Computed values

1. Ru/Ir(111) (fcc) with one Ru adatom per cell, surface unit cell of area 102 Å²: PBEsol + Boltzmann transport (remark: the same calculation in r2SCAN missed its lab check) degree of diffuse electron scattering, 1 - p (0 when purely specular) 0.762, thickness-normalized surface resistivity contribution, Δρ·t per surface, thick film 4.48 μΩ cm nm, per-defect diffuse scattering cross section 23.1 Å², defect contribution to resistivity times film thickness, relative to the clean surface and normalized to 1 defect/nm² 1.36 μΩ cm nm
2. C/Rh(111) (fcc) with one C adatom per cell, surface unit cell of area 100 Å²: LAK + Boltzmann transport (remark: the same calculation in r2SCAN missed its lab check) degree of diffuse electron scattering, 1 - p (0 when purely specular) 0.811, thickness-normalized surface resistivity contribution, Δρ·t per surface, thick film 4.20 μΩ cm nm, per-defect diffuse scattering cross section 15.7 Å², defect contribution to resistivity times film thickness, relative to the clean surface and normalized to 1 defect/nm² 0.81 μΩ cm nm
3. hcp Ru(10-10) with 7.6 O atoms per nm², deposited at random and annealed, mean of 2 samples, cut with its top layer 0.78 Å above the next, 92 Å² surface cell: r2SCAN + Boltzmann transport (remark: this method missed its lab check; the samples are probably one ordered structure) degree of diffuse electron scattering, 1 - p (0 when purely specular) 0.798, resistivity size-effect coefficient per surface, Δρ × t, thick-film limit, average over current directions 5.40 μΩ cm nm, dρ/d(1/t) per surface in the thick-film limit, J ∥ [1-210] 7.05 μΩ cm nm, dρ/d(1/t) per surface in the thick-film limit, J ∥ [0001] 3.74 μΩ cm nm
4. body-centered cubic Mo(110) with one adsorbed Cl atom in each surface cell, surface unit cell of area 112 Å²: r2SCAN + Boltzmann transport (remark: this method missed its lab check) degree of diffuse electron scattering, 1 - p (0 when purely specular) 0.288, resistivity size-effect coefficient per surface, Δρ × t, thick-film limit, average over current directions 3.04 μΩ cm nm, dρ/d(1/t) per surface in the thick-film limit, J ∥ [001] 3.43 μΩ cm nm, dρ/d(1/t) per surface in the thick-film limit, J ∥ [1-10] 2.65 μΩ cm nm, per-defect diffuse scattering cross section 20.5 Å², defect contribution to resistivity times film thickness, relative to the clean surface and normalized to 1 defect/nm² 2.16 μΩ cm nm
5. IrAl(110) (CsCl structure) roughened with 0.5 ML of native adatoms randomly placed on lattice sites, configurational average (2 samples), supercell area A = 101 Å²: r2SCAN + Boltzmann transport (remark: this method missed its lab check on pure metals; a wider cell would probably scatter more) degree of diffuse electron scattering, 1 - p (0 when purely specular) 0.454, resistivity size-effect coefficient per surface, Δρ × t, thick-film limit, average over current directions 19.74 μΩ cm nm, dρ/d(1/t) per surface in the thick-film limit, J ∥ [001] 18.10 μΩ cm nm, dρ/d(1/t) per surface in the thick-film limit, J ∥ [1-10] 21.29 μΩ cm nm
6. Al-terminated CsCl-type NiAl(100) roughened by 0.75 monolayer of its own atoms on random lattice sites, configurational average (2 samples), supercell area A = 131 Å²: r2SCAN + Boltzmann transport (remark: this method missed its lab check on pure metals) degree of diffuse electron scattering, 1 - p (0 when purely specular) 0.863, thickness-normalized surface resistivity contribution, Δρ·t per surface, thick film 9.82 μΩ cm nm
7. Cu-terminated θ-CuAl2(001) with a flat, clean surface, primitive surface unit cell: LAK + Boltzmann transport (remark: the same calculation in r2SCAN missed its lab check on pure metals) degree of diffuse electron scattering, 1 - p (0 when purely specular) 0.191, thickness-normalized surface resistivity contribution, Δρ·t per surface, thick film 3.85 μΩ cm nm, diffuse scattering fraction 1 - p before relaxation (0 for specular scattering) 0.185, slope of film resistivity versus inverse thickness per surface, thick-film limit, if surface scattering were fully diffuse 20.23 μΩ cm nm
8. fcc Cu(111) roughened by a half-monolayer strip of its own atoms between two straight steps, steps about 13.1 Å apart, 66 Å² surface cell: LAK + Boltzmann transport (remark: the same calculation in r2SCAN missed its lab check) degree of diffuse electron scattering, 1 - p (0 when purely specular) 0.353, resistivity size-effect coefficient per surface, Δρ × t, thick-film limit, average over current directions 4.14 μΩ cm nm, Δρ_∥·t per surface in the large-thickness limit (current parallel to the steps, along [10-1]) 2.65 μΩ cm nm, surface-induced resistivity increment times thickness, Δρ_s·d, per surface (thick film, transport along [1-21], perpendicular to the steps) 5.64 μΩ cm nm
9. C54 TiSi2(001) roughened by a half-monolayer strip of its own atoms between two straight steps, steps about 12.4 Å apart, 118 Å² surface cell, with a the shortest axis and c the longest: r2SCAN + Boltzmann transport (remark: this method missed its lab check on pure metals; the bare face reconstructs in this cell) degree of diffuse electron scattering, 1 - p (0 when purely specular) 0.691, resistivity size-effect coefficient per surface, Δρ × t, thick-film limit, average over current directions 11.35 μΩ cm nm, Δρ_∥·t per surface in the large-thickness limit (current parallel to the steps, along [1-10]) 9.29 μΩ cm nm, added resistivity times thickness per surface of a thick film (current perpendicular to [1-10], across the steps) 13.43 μΩ cm nm
10. bcc W(100) roughened by a half-monolayer strip of its own atoms between two straight steps, inter-step distance around 12.7 Å, slab cross-section 80 Å²: PBEsol + Boltzmann transport (remark: the same calculation in r2SCAN missed its lab check; the bare face reconstructs in this cell) degree of diffuse electron scattering, 1 - p (0 when purely specular) 0.749, resistivity size-effect coefficient per surface, Δρ × t, thick-film limit, average over current directions 12.96 μΩ cm nm, Δρ_∥·t per surface in the large-thickness limit (current parallel to the steps, along [001]) 12.72 μΩ cm nm, surface-induced resistivity increment times thickness, Δρ_s·d, per surface (thick film, transport along [010], perpendicular to the steps) 13.20 μΩ cm nm
11. fcc Al(100) dosed at random with O to 7.8 atoms/nm² and then annealed, configurational average (2 samples), supercell area A = 128 Å²: r2SCAN + Boltzmann transport (remark: this method missed its lab check) degree of diffuse electron scattering, 1 - p (0 when purely specular) 0.731, thickness-normalized surface resistivity contribution, Δρ·t per surface, thick film 8.26 μΩ cm nm
12. MnP-type NiSi(010) with one surface Si vacancy per cell, surface unit cell of area 114 Å²: PBEsol + Boltzmann transport (remark: the same calculation in r2SCAN missed its lab check on pure metals) degree of diffuse electron scattering, 1 - p (0 when purely specular) 0.691, resistivity size-effect coefficient per surface, Δρ × t, thick-film limit, average over current directions 15.02 μΩ cm nm, dρ/d(1/t) per surface in the thick-film limit, J ∥ [100] 12.53 μΩ cm nm, dρ/d(1/t) per surface in the thick-film limit, J ∥ [001] 17.53 μΩ cm nm, per-defect diffuse scattering cross section 33.9 Å², defect contribution to resistivity times film thickness, relative to the clean surface and normalized to 1 defect/nm² 7.37 μΩ cm nm
13. MnP-type RhSi(010) with one N adatom per surface cell, surface unit cell of area 142 Å²: PBEsol + Boltzmann transport (remark: the same calculation in r2SCAN missed its lab check on pure metals) degree of diffuse electron scattering, 1 - p (0 when purely specular) 0.869, resistivity size-effect coefficient per surface, Δρ × t, thick-film limit, average over current directions 166.51 μΩ cm nm, dρ/d(1/t) per surface in the thick-film limit, J ∥ [100] 282.09 μΩ cm nm, dρ/d(1/t) per surface in the thick-film limit, J ∥ [001] 50.98 μΩ cm nm, per-defect diffuse scattering cross section 19.2 Å², defect contribution to resistivity times film thickness, relative to the clean surface and normalized to 1 defect/nm² 36.70 μΩ cm nm